First-principles data

Compound & Space group & Case & Method & Remark & Result \\
\hline
ordered In0.5Ga0.5As0.75Sb0.25 & #42 & tin substituting for antimony (Sn_Sb), 1-in-4 replacement & r2SCAN+rVV10 & - & substitution energy 1.05 eV \\
As1 Ca1 & #189 & (10-10) surface plane, film 11.3 angstroms in thickness & BEEF-vdW & doubtful: it includes the strain energy of another functional's geometry & surface energy 0.93 J/m2 \\